crystal & space group & functional & rms displacement along one axis at 0 K (Ca) [Å] & rms displacement along one axis at 0 K (Cu) [Å] & rms displacement along one axis at 0 K (O) [Å] \\
\hline
Ca2CuO3 & Immm & r2SCAN meta-GGA & 0.046 & 0.038 & 0.058 \\